Calculated properties

Compound, Symmetry, Method, Remark, Energy of mixing from AgAlSe2 and AgBSe2 in the I-42d structure [meV/atom]
Ag2AlBSe4, "I-4, no. 82", HSE06 hybrid DFT, doubtful: it includes the strain energy of another functional's geometry, 7.017